First-principles data

* CsRbGa6 [Cm]: revPBE (remark: doubtful: it includes the strain energy of another functional's geometry) E_f -0.20 eV per atom
* cubic V [Im-3m, #229], at 20 GPa: r2SCAN+rVV10 density of electronic states g(E) within roughly 0.2 eV on either side of the Fermi level 1.494 states/eV per atom, mean Fermi velocity ⟨vF⟩ 4.603 10⁵ m/s, Drude plasma energy ħω_p averaged over directions 9.080 eV, direction-averaged ρλ 3.223 10⁻¹⁶ Ω m²; vs observed: V (Im-3m) at ambient pressure: plasma energy = 4.92 eV (from infrared Drude fit, optical)
* orthorhombic NbRuO4 [Cmmm, #65]: GGA-PBEsol E_f -1.86 eV per atom
* sphalerite ZnTe, (001) in-plane biaxial strain of +0.8%: GGA-PBEsol ρ 5.696 g/cm^3, mean NN distance 2.634 Å, minimum first-shell distance around Zn 2.634 Å, maximum first-shell Zn–neighbour separation r_max 2.634 Å, out-of-plane strain normal to (001) -0.904 %; vs observed: unstrained ZnTe (cubic, F-43m): density = 5.72 g/cm³ (298 K)
* L12 NbRu3, at 2.5 GPa: GGA-PBEsol (remark: without LO-TO splitting) ω_max(Γ) 214 cm-1
* orthorhombic Ti4VCN4 [Immm, #71], (001) in-plane biaxial strain of +0.8%: r²SCAN density of electronic states g(E) within roughly 0.2 eV on either side of the Fermi level 0.474 states/eV per atom, strain energy 2.232 meV per atom, average in-plane stress (tensile positive) 4.870 GPa
* trigonal In2AlNP2 [P3m1, #156], at 4.5 GPa: GGA-PBE mean atomic volume 19.7 Å3/atom
* trigonal CdMg2Bi2 [P-3m1, #164]: r2SCAN+D3(BJ) E_f -0.12 eV per atom
* trigonal HfTe2 [P-3m1, #164]: rev-vdW-DF2 lowest q = 0 optical phonon frequency ν_opt (minus sign if imaginary) 82.91 cm-1
* tetragonal ordered AlSb0.6As0.4 [I-4m2, #119]: revPBE electron effective mass m* 0.10 m₀
* HfZrTiGeO8 [I-4], +0.75% uniaxial strain along [001]: GGA-PBEsol strain energy 0.436 meV per atom, uniaxial stress (tension positive) 2.034 GPa
* Na6O2BrI [P4/mmm], +0.5% biaxial strain in the (100) plane: GGA-PBE cell length c 9.397 Å, ρ 3.040 g/cm^3, mean NN distance 2.525 Å, minimum first-shell distance around I 3.309 Å, maximum first-shell I–neighbour separation r_max 3.370 Å, out-of-plane strain normal to (100) -0.288 %
* tetragonal TiNiSi2 [P4/mmm, #123], [001] axis strained uniaxially by +1.6%: DFT-LDA density of electronic states g(E) within roughly 0.2 eV on either side of the Fermi level 0.482 states/eV per atom, mean Fermi velocity ⟨vF⟩ 4.252 10⁵ m/s, strain energy 2.076 meV per atom, uniaxial stress (tension positive) 3.359 GPa
* tetragonal Sr2TiNbO6 [P4/mmm, #123]: GGA-PBEsol density of electronic states g(E) within roughly 0.2 eV on either side of the Fermi level 0.196 states/eV per atom, G_Hill 105.9 GPa, E_Hill 266.9 GPa, elastic stiffness constant C11 374.4 GPa, elastic stiffness constant C12 93.93 GPa, elastic stiffness constant C13 92.47 GPa
* LiNO3 [R-3c], +2.25% uniaxial strain along [11-20]: PET-MAD-S 1.6 (machine-learned potential) mean atomic volume 9.6 Å3/atom
* rhombohedral BaSnO3 [R32, #155]: GGA-PBE theoretical Eg 1.17 eV; vs observed: BaSnO3 (perovskite, Pm-3m): band gap = 3.1 eV
* trigonal SnGeSi2O8 [P3, #143]: r²SCAN electron effective mass m* 0.64 m₀
* Heusler VCo2Sn: WC net spin moment 0.74 μB/atom; vs observed: saturation moment per atom = 0.302 μB (L2_1 Heusler)
* rhombohedral NiBr2 [R-3m, #166], biaxially strained by +2.4% in the (0001) plane, cell otherwise fixed: PBE+D3(BJ) net spin moment 0.67 μB/atom
* trigonal TaNbCN [P3m1, #156]: GGA-PBE E_f -0.38 eV per atom
* trigonal VNbCN [P3m1, #156]: GGA-PBE mean atomic volume 9.9 Å3/atom
* purple plague (AuAl2), at 8 GPa: GGA-PBE density of electronic states g(E) within roughly 0.2 eV on either side of the Fermi level 0.285 states/eV per atom, mean Fermi velocity ⟨vF⟩ 11.26 10⁵ m/s
* orthorhombic BaPbZr2O6 [Amm2, #38]: MACE-MPA-0 (machine-learned potential) (remark: without LO-TO splitting) ω_max(Γ) 701 cm-1
* orthorhombic ordered In0.25Ga0.75As [Amm2, #38]: GFN1-xTB (tight binding) mean atomic volume 24.3 Å3/atom